{"compound": "reaction Ru(Me-amd)2(CO)2(g) + SiH3N(CH3)2(g) → RuSi(s) + 2 CH3NCCH2(g) + CH3NCH2(g) + 2 HCN(g) + 2 CO(g) + 5 H2(g)", "system": "Me-amd: N,N'-dimethylacetamidinate", "method": "ωB97M(2) with measured sublimation enthalpies and rev-vdW-DF2's formation energy of the solid", "remark": "the same calculation in ωB97M-V missed its lab check", "heat of reaction at 298 K (ΔH) [eV]": 7.57}
{"compound": "Te-doped polar orthorhombic ZrO2 (Pca2₁) with Te on 6.25% of cation sites", "system": "stress-free, one quasi-random Zr30Te2O64 cell, single domain, axis 1 the long one and 3 along the polarization as counted from fluorite", "method": "r2SCAN+rVV10", "remark": "not checked against measurements", "piezoelectric constant e33 [C m⁻²]": -1.17, "piezoelectric constant e31 [C m⁻²]": -1.59, "piezoelectric constant e32 [C m⁻²]": -1.49, "piezoelectric constant e15 [C m⁻²]": -0.26, "piezoelectric constant e24 [C m⁻²]": 0.73}
{"compound": "amorphous In-Ga oxide (In:Ga = 2:1)", "system": "O atom (bonded to 3 In and 1 Ga; 3.37 Å from the defect) at interstitial H (charge +1; as a hydroxyl; nearest metals Ga at 2.5 Å, Ga at 2.6 Å, Ga at 2.6 Å, In at 2.8 Å and In at 2.9 Å)", "method": "r2SCAN", "remark": "not checked against measurements; a learned potential made the glass; without the cell's charged background, about 0.2 eV higher per unit of positive charge; with the core hole its sign may differ", "ΔE_B(O 1s, initial state) with respect to the pristine-film O average [eV]": 0.01, "O 1s binding energy shift in the initial-state approximation, relative to the same atom without the defect [eV]": -0.06}
{"compound": "wurtzite GaN with Sr on 12.5% of the cation sites and Sn on 12.5% of the cation sites", "system": "stress-free, one quasi-random Ga36Sr6Sn6N48 cell, single domain", "method": "r2SCAN+rVV10", "remark": "this method missed its lab check; the gap is narrow, which makes responses unsure", "piezoelectric coefficient d33 [pm/V]": 4.3, "piezoelectric coefficient d31 [pm/V]": -2.2, "piezoelectric coefficient d15 [pm/V]": -4.8, "substrate-clamped piezoelectric response d33,f along c [pm/V]": 2.79}